Within DFT (r2SCAN), CaGa4PdRh2 in R-3m is found to have an electron occupation of the 4d subshell per rhodium atom of 8.4, an occupied Rh 4d band center relative to the Fermi level of -2.69 eV, an electron occupation of the 4d subshell per palladium atom of 9.2, an occupied Pd 4d band center relative to the Fermi level of -4.10 eV, an electron occupation of the 4s subshell per gallium atom of 1.2 and an occupied Ga 4s band center relative to the Fermi level of -6.81 eV.

Within r²SCAN+rVV10, C12H28B10Si2 in C2/m is found to have an electron occupation of the 3p subshell per silicon atom of 1.9, a Si 3p-band center vs. VBM (occupied states) of -3.92 eV, an electron occupation of the 2p subshell per boron atom of 2.3, a B 2p-band center vs. VBM (occupied states) of -3.90 eV, an electron occupation of the 2p subshell per carbon atom of 3.4 and a C 2p-band center vs. VBM (occupied states) of -3.24 eV.